* triclinic C14H14ClNO4 (space group P-1, no. 2): r2SCAN+rVV10 volume 9.2 Å³/atom
* tetragonal V5Cr4Al (space group P4/mmm, no. 123): r²SCAN volume 13.1 Å³/atom
* Nb3MnGa2C2 (space group P3m1): r²SCAN volume 13.9 Å³/atom
* C32H28CaO14PbS4 (space group C2/m): r2SCAN+rVV10 volume 10.4 Å³/atom
* Sr3Zn2Sn7 (space group Cmmm): r²SCAN volume 28.0 Å³/atom
* orthorhombic HfTaAs (space group Pnma, no. 62): r²SCAN volume 17.8 Å³/atom
* monoclinic Au6Zn2Al (space group C2/m, no. 12): r²SCAN volume 16.4 Å³/atom
* monoclinic Fe2PdCl8 (space group C2/m, no. 12): r2SCAN+U+rVV10 volume 26.1 Å³/atom
* cubic LiScNiPb (space group F-43m, no. 216): r²SCAN volume 16.2 Å³/atom
* orthorhombic TaMnGe (space group Pnma, no. 62): r²SCAN volume 14.7 Å³/atom
* triclinic C12H24N6O6S4 (space group P-1, no. 2): r2SCAN+rVV10 volume 9.6 Å³/atom
* SrAg2SnSeS3 (space group P1): r2SCAN+rVV10 volume 24.2 Å³/atom